First-principles data

We ran MS2 on AlIn3GaP3As2 in Pm, #6 (remark: doubtful: it includes the strain energy of another functional's geometry) and found that its energy of mixing from In4GaP3As2 and Al4GaP3As2 in the R3m structure is 7.454 meV/atom.